Calculated properties

When CuInO2 in P4mm is calculated with DFT-PBE, the a-axis lattice constant is 4.002 angstrom, the c-axis lattice parameter is 3.295 angstrom, the mass density is 6.621 g/cm3, the mean NN distance is 2.077 angstrom and the shortest interatomic distance involving Cu is 2.015 angstrom.